{"formula": "KLi6UO6", "sg": "R-3m", "xc": "r2SCAN+U", "ΔH_f [eV atom⁻¹]": -2.5}
{"formula": "LiMgAuS₂", "sg": "Pccm", "xc": "r²SCAN", "ΔH_f [eV atom⁻¹]": -1.1}
{"formula": "InTi₂Cl₈", "sg": "C2/m", "xc": "r2SCAN+U+rVV10", "ΔH_f [eV atom⁻¹]": -1.5}
{"formula": "FrNiTiOF₅", "sg": "Imma", "xc": "r2SCAN+U", "ΔH_f [eV atom⁻¹]": -3.0}
{"formula": "NiTiTe₂", "sg": "Cmce", "xc": "r2SCAN+rVV10", "ΔH_f [eV atom⁻¹]": -0.7}
{"formula": "Cs₂KPu₃O₁₂", "sg": "R3̄m", "xc": "r2SCAN+U", "ΔH_f [eV atom⁻¹]": -2.3}
{"formula": "NbMnCoRu", "sg": "F4̄3m", "xc": "r²SCAN", "ΔH_f [eV atom⁻¹]": -0.2}
{"formula": "Sc₅MgAl₆", "sg": "Immm", "xc": "r²SCAN", "ΔH_f [eV atom⁻¹]": -0.4}
{"formula": "LuYV2O8", "sg": "I-4m2", "xc": "r²SCAN", "ΔH_f [eV atom⁻¹]": -3.3}
{"formula": "MgZnSi2O6", "sg": "Pbca", "xc": "r²SCAN", "ΔH_f [eV atom⁻¹]": -2.8}
{"formula": "WNi₈Pt₃", "sg": "Pm", "xc": "r²SCAN", "ΔH_f [eV atom⁻¹]": 0.0}
{"formula": "CaPt₂InGe", "sg": "P4/nmm", "xc": "r²SCAN", "ΔH_f [eV atom⁻¹]": -0.8}